Computed values

SrMg5In7 (Imm2) by DFT-r2SCAN → imaginary part of the dielectric constant due to interband transitions at 0.5 eV 154, imaginary part of the dielectric constant due to interband transitions at 0.75 eV 95, imaginary part of the dielectric constant due to interband transitions at 1 eV 61, imaginary part of the dielectric constant due to interband transitions at 1.25 eV 41, imaginary part of the dielectric constant due to interband transitions at 1.5 eV 34, imaginary part of the dielectric constant due to interband transitions at 2 eV 27
AgIrO4 (P-1) by DFT-r2SCAN → Fermi-level density of states 0.29 per eV per atom
Na2Sc2ThTe6 (C2/m) by r²SCAN+rVV10 → ΔHf -1.39 eV per atom
C12H24Br2FeN24O6 (P-1) by r²SCAN + SOC → r2SCAN gap with SOC 0.63 eV